First-principles data

According to LDA, a (100)-oriented monoclinic ZrTiGeSi3 surface (C2) (4.3 Å film) has a density of states within about 0.2 eV of the Fermi level of 0.527 states/eV per atom. At the r²SCAN level, the (100) surface of LaFeSi (P4/nmm) (8.1 Å film) (remark: doubtful) shows a density of states within about 0.2 eV of the Fermi level of 0.970 states/eV per atom. At the PBEsol level, a (010)-oriented orthorhombic HfTa2Nb2C5 surface (Imm2) (6.7 Å film) (remark: doubtful: the k-mesh, or the interpolation on it, may be too coarse) shows a density of states within about 0.2 eV of the Fermi level of 0.308 states/eV per atom. At the PBEsol level, the (10-11) surface of SrAl2Si2 (P-3m1) (6.5 Å film) (remark: doubtful) shows a density of states within about 0.2 eV of the Fermi level of 0.068 states/eV per atom. At the RPBE level, tetragonal ditantalum silicide (I4/mcm) shows a density of states within about 0.2 eV of the Fermi level of 0.558 states/eV per atom. According to LDA, a (110)-oriented tetragonal Al2MnCu surface (P4/mmm) (5.9 Å film) has a density of states within about 0.2 eV of the Fermi level of 0.530 states/eV per atom, a spin polarisation near the Fermi level of -45.71 % and a largest spin moment on one atom of 3.262 μB. According to PBEsol, IrInBi (F-43m) has a density of states within about 0.2 eV of the Fermi level of 0.460 states/eV per atom and a mean Fermi velocity of 6.877 10⁵ m/s. At the PBE level, the (100) surface of Pt2Mo-type VNi2 (Immm) (3.7 Å film) shows a density of states within about 0.2 eV of the Fermi level of 1.523 states/eV per atom. According to revPBE, the (001) surface of rock-salt ScN (Fm-3m) (11.2 Å film) has a density of states within about 0.2 eV of the Fermi level of 0.015 states/eV per atom. At the PBE level, a thin film exposing the (110) face of nickel monoaluminide (about 14 Å thick) shows a density of states within about 0.2 eV of the Fermi level of 0.497 states/eV per atom. At the PBE+D3 level, a (110)-oriented fluorite-type Al2Cu surface (10.2 Å film) (remark: doubtful) shows a density of states within about 0.2 eV of the Fermi level of 0.316 states/eV per atom. According to PBE+D3(BJ), 6R-tantalum disulfide has a density of states within about 0.2 eV of the Fermi level of 0.542 states/eV per atom. At the PBE level, a (111)-oriented cubic YSn3 surface (Pm-3m) (8.0 Å film) (remark: doubtful) shows a density of states within about 0.2 eV of the Fermi level of 0.359 states/eV per atom. According to LDA, O1-cobalt dioxide has a density of states within about 0.2 eV of the Fermi level of 0.899 states/eV per atom, a mean Fermi velocity of 1.608 10⁵ m/s, a spin polarisation near the Fermi level of -40.62 % and a largest spin moment on one atom of 0.496 μB. At the PBEsol level, a (101)-oriented CuAl2-type diiron boride surface (8.0 Å film) shows a density of states within about 0.2 eV of the Fermi level of 0.805 states/eV per atom, a spin polarisation near the Fermi level of -27.91 % and a largest spin moment on one atom of 2.431 μB. According to PW91, a (110)-oriented tetragonal CoFe3 surface (P4/mmm) (4.0 Å film) has a density of states within about 0.2 eV of the Fermi level of 0.958 states/eV per atom, a spin polarisation near the Fermi level of -66.31 % and a largest spin moment on one atom of 2.735 μB.